polar orthorhombic (Pca21) ZrO2 with Ga on 12.5% of the cation sites and compensating vacancies on 3.12% of the O sites, film constrained in plane to the (001) net of the polar phase, biaxially strained by +2%, own lowest-energy orientation, alloy modeled by one Zr28Ga4O62 SQS by HSE06 on r2SCAN+rVV10 geometries (remark: not checked against measurements; the best-oriented polar phase is strongly distorted) → relative phase energy with the monoclinic film taken as zero 34.7 meV per formula unit